DFT results

compound & space group & functional & result \\
\hline
YSc$_{2}$N$_{3}$ & Immm, orthorhombic & PET-OMat-S (machine-learned potential) & bulk modulus K 174 GPa \\
SnCuLu & P6$_{3}$mc, hexagonal & MACE-MPA-0 (machine-learned potential) & atomic volume 21 Å³/atom \\